At the r2SCAN+U shifted to the HSE06 gap level, NbZrMnO6 in P42nm shows an index of refraction at 589 nm for light polarized perpendicular to the c-axis of 2.23 and a n_c(589 nm) of 2.45.